Within r2SCAN+rVV10, body-centered cubic Mo (110) covered by trigonal Mg(OH)₂ (0001) (remark: this method missed its lab check) is found to have a static permittivity of the film along the normal of 4.16.

single-layer MoS₂ covered by trigonal SiO₂ (101̄0) was studied in r2SCAN+rVV10 (remark: this method missed its lab check), where its static permittivity of the film along the normal equals 4.63.

Within r2SCAN+rVV10, C2/c Nb2O5(100) on P63/mmc Ru(0001) (remark: carriers leaked into the film; it rests on a soft mode; this method missed its lab check) is found to have a static permittivity of the film along the normal of 39.7.

GdFeO3-type SrRuO₃ (100) covered by trigonal Si₃N₄ (101̄0) was studied in r2SCAN+rVV10 (remark: this method missed its lab check), where its static permittivity of the film along the normal equals 7.83.

face-centered cubic Al (111) covered by cubic BaF₂ (111) was studied in r2SCAN+rVV10 (remark: this method missed its lab check), where its static permittivity of the film along the normal equals 7.43.

Pca21 ZrO2(110) on Fm-3m CoSi2(110) was studied in r2SCAN+rVV10 (remark: this method missed its lab check), where its static permittivity of the film along the normal equals 24.4.

Within r2SCAN+rVV10, single-layer ZrS₂ covered by SiO₂ (101) (P4₁2₁2) (remark: this method missed its lab check) is found to have a static permittivity of the film along the normal of 4.08.

Within r2SCAN+rVV10, face-centered cubic Pd (111) covered by cubic ZrO₂ (111) (distorted by relaxation) (remark: it rests on a soft mode; this method missed its lab check) is found to have a static permittivity of the film along the normal of 35.8.

single-layer WS₂ covered by monoclinic Nb₂O₅ (100) was studied in r2SCAN+rVV10 (remark: it rests on a soft mode; this method missed its lab check), where its static permittivity of the film along the normal equals 39.5.

Within r2SCAN+rVV10, single-layer SnS₂ covered by SiO₂ (101) (P4₁2₁2), which rearranged (remark: this method missed its lab check) is found to have a static permittivity of the film along the normal of 4.06.

Within r2SCAN+rVV10, Ia-3 La2O3(110) on Fm-3m Pd(110) (remark: this method missed its lab check) is found to have a static permittivity of the film along the normal of 16.7.

P42/mnm MgF2(100) on Im-3m Ta(100) was studied in r2SCAN+rVV10 (remark: this method missed its lab check), where its static permittivity of the film along the normal equals 5.35.

Within r2SCAN+rVV10, tetragonal TiAl (001) covered by cubic BaF₂ (110) (remark: this method missed its lab check) is found to have a static permittivity of the film along the normal of 7.54.

Within r2SCAN+rVV10, hexagonal Ti (101̄0) covered by trigonal SiO₂ (011̄1) (remark: this method missed its lab check) is found to have a static permittivity of the film along the normal of 4.67.

cubic RuAl (110) covered by trigonal SiO₂ (101̄0) was studied in r2SCAN+rVV10 (remark: this method missed its lab check), where its static permittivity of the film along the normal equals 4.59.

Within r2SCAN+rVV10, tetragonal TiAl (110) covered by cubic LaAlO₃ (110) (remark: this method missed its lab check) is found to have a static permittivity of the film along the normal of 29.9.

cubic TiN (100) covered by antiferroelectric PbZrO₃ (001) (distorted by relaxation) was studied in r2SCAN+rVV10 (remark: carriers leaked into the film; it rests on a soft mode; this method missed its lab check), where its static permittivity of the film along the normal equals 89.7.

orthorhombic NiSi (011) covered by monoclinic HfO₂ (101̄) was studied in r2SCAN+rVV10 (remark: this method missed its lab check), where its static permittivity of the film along the normal equals 16.2.

cubic TiN (100) covered by cubic BaF₂ (110) was studied in r2SCAN+rVV10 (remark: this method missed its lab check), where its static permittivity of the film along the normal equals 7.47.

Within r2SCAN+rVV10, cubic TiN (100) covered by orthorhombic YF₃ (010) (remark: this method missed its lab check) is found to have a static permittivity of the film along the normal of 8.95.

Within r2SCAN+rVV10, fcc Cu (100) covered by t-HfO₂ (001) (remark: this method missed its lab check) is found to have a static permittivity of the film along the normal of 16.1.

Within r2SCAN+rVV10, cubic Fe (110) covered by orthorhombic LaScO₃ (100) (remark: this method missed its lab check) is found to have a static permittivity of the film along the normal of 28.0.

Within r2SCAN+rVV10, face-centered cubic Pd (111) covered by hexagonal Si₃N₄ (0001) (remark: this method missed its lab check) is found to have a static permittivity of the film along the normal of 7.78.

Pm-3m LaAlO3(110), distorted by relaxation, on graphene was studied in r2SCAN+rVV10 (remark: this method missed its lab check), where its static permittivity of the film along the normal equals 29.8.

single-layer GaSe covered by hexagonal Si₃N₄ (0001) was studied in r2SCAN+rVV10 (remark: this method missed its lab check), where its static permittivity of the film along the normal equals 7.78.

Within r2SCAN+rVV10, hexagonal Ti (0001) covered by orthorhombic YAlO₃ (110), which rearranged (remark: this method missed its lab check) is found to have a static permittivity of the film along the normal of 16.1.

Within r2SCAN+rVV10, hexagonal Ru (101̄0) covered by orthorhombic SrZrO₃ (101) (remark: it rests on a soft mode; this method missed its lab check) is found to have a static permittivity of the film along the normal of 32.4.

Within r2SCAN+rVV10, Pnma CaZrO3(010) on P-6m2 WC(10-10) (remark: it rests on a soft mode; this method missed its lab check) is found to have a static permittivity of the film along the normal of 47.5.